Simulation summary

Within r2SCAN0, monoclinic YGaAlN3 (Cm) (29% unlike-species pairs, Cm ordering) (remark: doubtful: it includes the strain energy of another functional's geometry) is found to have an energy relative to the Cm order with 57% unlike pairs of -0.503 meV/atom.